Simulation summary

formula & space group & case & method & remark & energy of formation [eV per atom] & experimental value \\
\hline
tetragonal InAgCs$_2$Cl$_4$F$_2$ & I4/mmm & - & PBEsol & - & -1.73 & - \\
LuTlAsCl & R3m & sheet, 1 layer & SevenNet-0+D3(BJ) (machine-learned potential) & - & -1.19 & - \\
orthorhombic Cd$_4$Se$_2$STe & Amm2 & - & PET-OMat-S (machine-learned potential) & - & -0.57 & - \\
monoclinic Ta$_3$Hf$_3$BC$_5$ & Cm & - & r²SCAN & doubtful: it includes the strain energy of another functional's geometry & -0.92 & - \\
monoclinic FeNb$_4$Se$_8$ & C2/m & - & PBE+D3(BJ) & - & -0.83 & - \\
Au4Pb2AsP2Sb & Cm & - & TPSS & doubtful: it includes the strain energy of another functional's geometry & 0.08 & - \\
tetragonal TiHf$_2$C$_3$ & I4/mmm & - & r²SCAN & - & -1.06 & - \\
orthorhombic PtHfSi$_2$ & Pmc2$_1$ & - & r²SCAN & doubtful: it includes the strain energy of another functional's geometry & -0.56 & - \\
monoclinic SiGeCO$_6$ & P2 & - & MACE-MPA-0 (machine-learned potential) & - & -1.81 & - \\
orthorhombic PbCsBrCl$_2$ & Pmn2$_1$ & - & LDA & - & -1.67 & - \\
monoclinic ZnMg$_2$O$_3$ & C2/m & - & SCAN & doubtful: it includes the strain energy of another functional's geometry & -2.57 & - \\
orthorhombic Co$_2$WHfSi$_2$ & Pmc2$_1$ & - & AM05 & doubtful: it includes the strain energy of another functional's geometry & -0.74 & - \\
monoclinic Bi$_2$Sb$_2$As$_3$Br$_3$ & Cm & freestanding sheet, number of layers: 1 & LDA & doubtful: it includes the strain energy of another functional's geometry & -0.24 & - \\
double perovskite AgK$_2$SbCl$_6$ & - & - & PET-OMat-S (machine-learned potential) & - & -1.39 & - \\
tetragonal V$_4$MoSi$_3$ & I4/mcm & - & vdW-DF2 & - & -0.28 & - \\
ZnCu2O3 & Pmmn & - & PBE & - & -0.76 & - \\
tetragonal V$_2$ZrH$_4$ & I4$_1$/a & - & PBE & - & -0.34 & - \\
monoclinic WMoZnCdO$_8$ & P2 & - & MS2 & doubtful: it includes the strain energy of another functional's geometry & -1.78 & - \\
monoclinic Ge$_2$BiSbSe$_5$ & Cm & - & LDA & doubtful: it includes the strain energy of another functional's geometry & -0.23 & - \\
monoclinic ZnBa$_2$O$_3$ & C2/c & - & MACE-MPA-0 (machine-learned potential) & - & -2.31 & - \\
monoclinic HfTeS$_2$ & P2$_1$/m & - & optB88-vdW & doubtful: it includes the strain energy of another functional's geometry & -1.22 & - \\
C54-titanium disilicide & - & - & r²SCAN & - & -0.53 & formation enthalpy -42.9 kcal/mol, or -0.62 eV/atom (orthorhombic) \\
monoclinic Pb$_2$Sn$_2$SiGe$_5$ & C2 & - & PBEsol & - & 0.14 & - \\
rhombohedral ZrSiC$_2$ & R3m & - & PBEsol & - & 0.03 & - \\
monoclinic Ni$_3$CoSi$_4$ & P2$_1$/m & - & MACE-MPA-0 (machine-learned potential) & - & -0.53 & - \\
Mg3Cd & P63/mmc & - & WC & doubtful: it includes the strain energy of another functional's geometry & -0.09 & formation enthalpy -22 kJ/mol for Mg3Cd (D019) \\
1T-Nb$_2$CS$_2$ & - & freestanding sheet, number of layers: 1 & PBE+D3(BJ) & - & -0.94 & - \\
tetragonal ScMgSe$_2$I & I-4m2 & - & PBEsol & - & -1.23 & - \\
CrSi & P213 & - & PBE+rVV10L & doubtful: it includes the strain energy of another functional's geometry & -0.30 & formation enthalpy -12.7 kcal/mol, or -0.275 eV/atom (298 K) \\
monoclinic ordered W$_{0.4}$Mo$_{0.6}$ & C2/m & - & PET-OMat-S (machine-learned potential) & - & -0.01 & - \\
MnPdTe2 & P-3m1 & - & MACE-MPA-0 (machine-learned potential) & - & -0.26 & - \\
rhombohedral ordered In$_{0.5}$Ga$_{0.5}$S & R3m & - & LDA & - & -0.67 & - \\